DFT results

O interstitial in amorphous In-Ga-Zn-O (In:Ga:Zn = 3:1:1), at a site where it rests at charge 0 as a peroxide ion, with O bonded to In at 2.23 Å, In at 2.26 Å, and O bonded to In at 2.08 Å, Ga at 2.14 Å, Fermi level at the conduction band minimum, against ½O2
functional: DFT-r2SCAN
remark: a learned potential made the glass; not checked against measurements, and a related check on crystals missed; a single hole may be bound too weakly; one site in one model; includes a lasting rearrangement of the glass
formation energy (charge -1): 0.35 eV

In-Ga-Zn oxide (amorphous, 3:2:1 metal atomic ratio), O atom (bonded to 1 In, 1 Ga and 1 Zn; to 2 In, 1 Ga and 1 Zn without the defect; 3.78 Å from the defect) at an O vacancy (charge 0; the missing O was bonded to 3 In and 1 Zn; nearest metals In at 1.9 Å, Zn at 1.9 Å, In at 2.1 Å, In at 3.2 Å and Zn at 3.5 Å)
functional: HSE06 on r2SCAN geometries
remark: such values missed their lab check; a learned potential made the glass; it may ionize in a larger cell
quadrupole coupling C_Q of ¹⁷O: 4.59 MHz